Within transition-state theory on r2SCAN+rVV10, the reaction H2O → OH* + H* (dissociative adsorption) on bare Re(0001) (1.05 nm² cell) (remark: this method missed its lab check on barriers) is found to have a log10 k_ads→TS (k in s⁻¹) at 300 °C of 7.1 and a log10 k_ads→TS (k in s⁻¹) at 400 °C of 7.8.
a bilayer of α-In2Se3-type In2Te3 (fourfold side down) sliding from AbBcA BaAcB to AbBcA CbBaC stacking (site order: bottom to top, uppercase = anion) was studied in optB86b-vdW (remark: not checked against measurements; rough, as the gap is nearly or fully closed; a layer's own planes slip at some shifts, so it may keep its form only by symmetry; sensitive to the choice of valence shells), where its interlayer binding energy (in AbBcA CbBaC stacking) equals 20.02 meV/Å² and its peak interlayer shear stress (out of AbBcA CbBaC stacking) equals 403 MPa.